Calculated properties

formula & symmetry & system & functional & result \\
\hline
ceria (ceric oxide) & Fm3̄m & (001) biaxial strain, ε = +1% & PET-OMat-S+D3(BJ) (machine-learned potential) & strain energy per atom 3.110 meV per atom; average in-plane stress (σxx + σyy)/2 (tensile > 0) 3.717 GPa \\
HgZn3S4 & P-4m2 & +2.4% biaxial strain in the (001) plane & r²SCAN & strain energy per atom 5.577 meV per atom; average in-plane stress (σxx + σyy)/2 (tensile > 0) 1.732 GPa \\
Ga₄B₃P₇ & Cm & +3% uniaxial deformation along [001] & PET-OMAD-S (machine-learned potential) & strain energy per atom 9.259 meV per atom; σ_uniaxial (tensile > 0) 5.979 GPa \\
tetragonal PbTiO3 & P4mm & +2.4% biaxial strain in the (100) plane, other dimensions held & revPBE & strain energy per atom 6.825 meV per atom; average in-plane stress (σxx + σyy)/2 (tensile > 0) 2.922 GPa \\
ordered Cs₀.₅K₀.₅ & Pm3̄m & -3% biaxial strain in (001), no Poisson relaxation & PET-OMat-S (machine-learned potential) & strain energy per atom 3.717 meV per atom; average in-plane stress (σxx + σyy)/2 (tensile > 0) -0.249 GPa \\
Pb₃S₂Se & I4/mmm & +0.5% uniaxial deformation along [001] & GGA-PBEsol & strain energy per atom 0.290 meV per atom; σ_uniaxial (tensile > 0) 0.686 GPa \\
Ag3Cu5O4 & Cm & -1.5% biaxial strain in the (001) plane & GGA-PBEsol & strain energy per atom 0.808 meV per atom; average in-plane stress (σxx + σyy)/2 (tensile > 0) -0.535 GPa \\
MgMn2Se3 & Cmcm & +3% biaxial strain in the (001) plane, other dimensions held & PET-OMat-S (machine-learned potential) & strain energy per atom 14.85 meV per atom; average in-plane stress (σxx + σyy)/2 (tensile > 0) 3.843 GPa \\